Calculations on the dissociation of adsorbed HCOOH into adsorbed CHOH and O on CH2CHCH2-precovered Mo(321) (2.7 CH2CHCH2 per nm²) (surface cell area 1.11 nm²) with harmonic transition-state theory on RPBE//rev-vdW-DF2 (remark: any barrier to entering the layer is left out) yield a log10 of the reaction probability per collision from the gas (300 °C, if the layer doesn't block it) of -3.0.